Calculations on an O atom (bonded to 2 In, 1 Ga and 1 Zn; 3.27 Å from the defect) at an O vacancy (charge 0; the missing O was bonded to 1 Ga and 3 Zn; nearest metals Zn at 1.7 Å, Zn at 1.8 Å, Ga at 1.8 Å, Zn at 2.6 Å and In at 3.4 Å) in amorphous InGaZnO4 with DFT-r2SCAN (remark: not checked against measurements; a learned potential made the glass; with the core hole its sign may differ) yield an initial-state oxygen 1s core-electron binding energy minus its mean value in the film without defects of 0.58 eV and a defect-induced initial-state shift in the O 1s binding energy of the same atom of 0.07 eV.